[DFT-LDA] Ag2AuIn in P4/mmm: heat of formation = -0.12 eV per atom